Calculated properties

Crystal	Symmetry	Theory	Specific heat at constant volume at 298 K [J/g·K]
orthorhombic ZnGeN2	Pna21	DFT-r2SCAN	0.424
In3AsS3	Cm	r2SCAN+rVV10	0.313
Gd2Si2O7	C2/m	DFT-r2SCAN	0.395
YAcO2Se	P4mm	DFT-r2SCAN	0.256